First-principles data

When CsTiPS5 (P-1) is calculated with r2SCAN+rVV10, the quadrupole coupling size (Ti) is 13.7 MHz, the highest NQR line (Ti) is 2.80 MHz, the field gradient Vzz (P) is -2.58 ×10²¹ V/m² and the field gradient's asymmetry (P) is 0.56. We ran r2SCAN on LaNi<sub>2</sub>Zn<sub>3</sub> (No. 191) and found that its quadrupole coupling size (Ni) is 9.71 MHz, its highest NQR line (Ni) is 4.86 MHz, its field gradient Vzz (Zn) is 5.85 ×10²¹ V/m², its field gradient's asymmetry (Zn) is 0.70, its quadrupole coupling size (Zn) is 17.3 MHz and its highest NQR line (Zn) is 4.80 MHz. When Ba<sub>6</sub>Ga<sub>2</sub>O (No. 14) is calculated with r2SCAN, the quadrupole coupling size (O) is 0.242 MHz and the highest NQR line (O) is 0.070 MHz. When Rb<sub>7</sub>CuAu<sub>4</sub>O<sub>2</sub> (No. 71) is calculated with r2SCAN, the quadrupole coupling size (O) is 3.30 MHz and the highest NQR line (O) is 0.988 MHz. We ran r2SCAN+rVV10 on C<sub>4</sub>H<sub>12</sub>AlLi (No. 14) and found that its quadrupole coupling size (Al) is 2.97 MHz and its highest NQR line (Al) is 0.862 MHz. When K<sub>3</sub>NaRu<sub>2</sub>O<sub>8</sub> (No. 15) is calculated with r2SCAN, the quadrupole coupling size (Ru) is 25.1 MHz and the highest NQR line (Ru) is 6.79 MHz. We ran r2SCAN+rVV10 on Ba<sub>2</sub>AlSbTe<sub>5</sub> (No. 62) and found that its quadrupole coupling size (Al) is 3.56 MHz, its highest NQR line (Al) is 0.973 MHz, its field gradient Vzz (Sb) is -14.8 ×10²¹ V/m², its field gradient's asymmetry (Sb) is 0.42, its quadrupole coupling size (Sb) is 195 MHz and its highest NQR line (Sb) is 56.6 MHz. We ran r2SCAN on Ta2WMo (P4/mmm) and found that its quadrupole coupling size (Mo) is 0.126 MHz and its highest NQR line (Mo) is 0.038 MHz.